Within r2SCAN, the (110) surface plane of V2SiS4 [Fd-3m] is found to have a specific surface energy of 0.9 J/m2.
Within HSE06, La2Re3O9 [P-3c1] is found to have a largest local moment of 1.35 Bohr magnetons, a saturation magnetization of 0.00 T and an energy gain of the FM state over the most stable alternative spin configuration of -415 meV per magnetic atom.